According to r²SCAN, vacancy-mediated migration of Cr in IrSi [No. 62] (on Ir's site, paired with a vacancy of Ir, axes b < a < c, rich limits set by the pure elements or spontaneous vacancies, ignoring other compounds) (remark: this method missed its lab check; diffusion in real samples may be far faster) has a diffusion activation energy at the equilibrium vacancy concentration under Ir-rich conditions of 4.83 eV and a diffusion activation energy at the equilibrium vacancy concentration under Si-rich conditions of 3.37 eV.
According to optB86b-vdW on r2SCAN geometries, vacancy-mediated migration of Mg in IrO2 [No. 136] (on Ir's site, paired with a vacancy of Ir, rich limits set by the pure elements or spontaneous vacancies, ignoring other compounds) (remark: the same calculation in r2SCAN missed its lab check; a structure wasn't relaxed in its final electronic state; diffusion in real samples may be far faster) has a diffusion activation energy at the equilibrium vacancy concentration under Ir-rich conditions of 7.90 eV and a diffusion activation energy at the equilibrium vacancy concentration under O-rich conditions of 5.06 eV.
At the PBEsol on r2SCAN geometries level, vacancy-mediated migration of Fe in NbN [No. 187] (on Nb's site, paired with a vacancy of Nb, rich limits set by the pure elements or spontaneous vacancies, ignoring other compounds) (remark: the same calculation in r2SCAN missed its lab check; diffusion in real samples may be far faster) shows a diffusion activation energy at the equilibrium vacancy concentration under Nb-rich conditions of 6.10 eV and a diffusion activation energy at the equilibrium vacancy concentration under N-rich conditions of 3.44 eV.
At the PBEsol on r2SCAN geometries level, vacancy-mediated migration of Au in RuAl [No. 221] (starting from Au on Al's site and a vacancy of Al, whose lowest pair has Au moved to Ru's site, rich limits set by the pure elements or spontaneous vacancies, ignoring other compounds) (remark: the same calculation in r2SCAN missed its lab check; a structure wasn't relaxed in its final electronic state; the lowest pair isn't fully relaxed; a lower, disordered structure isn't counted; an upper bound; the vacancy wasn't relaxed in its final electronic state; diffusion in real samples may be far faster) shows a diffusion activation energy at the equilibrium vacancy concentration under Ru-rich conditions of 5.67 eV and a diffusion activation energy at the equilibrium vacancy concentration under Al-rich conditions of 6.93 eV.